DFT results

formula	symmetry	case	method	remark	result	experiment
ScZrIr2	P4/mmm	(101) surface	r²SCAN	-	surface energy σ 1.79 J/m2	-
KLiZnGeP4	I-4	-	r²SCAN	-	net magnetic moment μ 0.00 μB per atom	-
Ca2ThF6	P63/mmc	-	DD-r2SCANH with spin-orbit coupling	-	calculated band gap Eg 2.67 eV	-
hexagonal KMnNiO6Sb	P6_322, No. 182	-	r2SCAN+U	-	crystallographic density Dx 4.19 g/cm3; formation energy with respect to competing phases 19 meV/atom	-
W4IrB4	C2/m	(20-1) surface	r²SCAN	-	surface energy σ 3.00 J/m2	-
K3LaIrO6	R-3c	-	r2SCANh	-	mean atomic volume 16.9 Å³ per atom	-
monoclinic BaI2OSr	C2/m, No. 12	-	an estimate of Ce³⁺'s light (r2SCAN+U ΔSCF and a learned potential's force constants)	-	estimated Stokes shift for trivalent cerium 0.29 eV; estimated FWHM of each of the two Ce³⁺ emission bands at 300 K 219 meV	-
hexagonal N3Sc4Si	P6_3/mmc, No. 194	-	r²SCAN	-	elongation ratio of the Wulff shape 1.61; Wulff shape flatness 1; percentage area of the main crystallographic form in the equilibrium habit 55 %; Wulff-shape surface energy Σγ_hkl A_hkl/ΣA_hkl 1.74 J/m2; energy of formation of a 5 nm nanocrystal -1.593 eV/atom; Wulff crystal sphericity 0.91	-
LiCoGe2	Fm-3m	-	r²SCAN	-	mean atomic volume 12.7 Å³ per atom	-
(10-10) rhombohedral lead(II) oxide surface	R-3, No. 148	-	r²SCAN	-	surface energy σ 0.19 J/m2	-
orthorhombic Mn2Si (manganese silicide)	Cmcm, No. 63	(001) surface	r²SCAN	on (001), next to Mn	Ea(NH3* dissociation, r2SCAN) 1.44 eV; DFT-r2SCAN transition-state energy for bond cleavage in NH3 -0.02 eV; dissociative chemisorption energy of NH3 with fragments on neighbouring sites at the r²SCAN level -0.76 eV	-
tetragonal Cs2Ba25Ti2O28 (cesium barium titanium oxide)	P4mm, No. 99	-	r2SCAN+rVV10	-	mean atomic volume 23.9 Å³ per atom	-
orthorhombic ordered Mg0.25Zn0.75O	Pmn2_1, No. 31	-	HSE	-	net magnetic moment μ 0.00 μB per atom	-
TaCu7P4	P-43m	-	r²SCAN	-	shear modulus 53 GPa; E-modulus 140 GPa	-
(10-11) trigonal InRh12Sb10Se13 surface	P3, No. 143	-	the study of a molecule's splitting in DFT (r2SCAN, on a path from the gas that only a learned potential relaxed)	on the SbSe5 side of (10−11)	r2SCAN H2(g) dissociative chemisorption barrier 0 eV	-
monoclinic nickel metasilicate	P2_1/c, No. 14	-	r²SCAN	-	mean atomic volume 10.2 Å³ per atom	-
KGe3P3	C2/m	-	r2SCAN+rVV10	-	shear modulus 17 GPa; E-modulus 43 GPa	-
La2Sc3RuSn2	P4/mmm	-	r²SCAN	the magnetic order is undecided	maximum local magnetic moment 0.24 μ_B; μ0M 0.08 T; magnitude of the spin polarization at the Fermi level 51 %; ferromagnetic stabilization energy relative to the lowest competing magnetic order 4 meV per magnetic atom	-
trigonal BaCaO4Si	P3m1, No. 156	-	r²SCAN	-	ΔEf -3.25 eV/atom	-
triclinic Ag8AsAtIn8S7Te7	P1, No. 1	-	r²SCAN	-	ΔEf -0.41 eV/atom	-
LaSi	Cmcm	-	r²SCAN	-	crystallographic density Dx 5.35 g/cm3; formation energy with respect to competing phases -33 meV/atom; atomization energy per atom 5.11 eV/atom; D(EF) 0.46 per eV per atom	LaSi (orthorhombic, Pnma): density 5.386 g/cm³ (X-ray density)
monoclinic IrKO6PtSr	P2_1/m, No. 11	-	HSE	-	calculated Eg (direct) 1.53 eV	-
tetragonal Sr3Al10Si2 (strontium aluminum silicide)	I4/mmm, No. 139	-	r²SCAN	-	crystallographic density Dx 3.03 g/cm3; formation energy with respect to competing phases 29 meV/atom; atomization energy per atom 3.64 eV/atom; D(EF) 0.29 per eV per atom	-
CuGaSi2P4	I-42m	-	r²SCAN	-	net magnetic moment μ 0.00 μB per atom	-